Simulation summary

Compound & Case & Functional & Result \\
\hline
aqueous [Au(C2H8N2)(OH)(H2O)]²⁺ & square planar, singlet, ligand bound by 2 amine N; ligand, in any protonation state: ethylenediamine & B3LYP-D4/C-PCM with 12 explicit outer waters & mean bond length from Au to the ligand's amine N 2.042 Å; mean bond length from Au to hydroxide 1.998 Å; mean bond length from Au to water 2.047 Å; number of hydrogen bonds donated to the outer waters 7; number of hydrogen bonds accepted from the outer waters 2 \\
[Au(C$_2$H$_7$NO)$_2$(H$_2$O)]3+ in water & square planar, singlet, ligand bound by 1 alcohol OH and 2 amine N, protonated at alcohol O and coordinated alcohol O; ligand, in any protonation state: ethanolamine & B3LYP-D4/C-PCM with 12 explicit outer waters & mean bond length from Au to the ligand's amine N 2.032 Å; mean bond length from Au to the ligand's alcohol OH 2.061 Å; mean bond length from Au to water 2.050 Å; number of hydrogen bonds donated to the outer waters 7; number of hydrogen bonds accepted from the outer waters 0.00 \\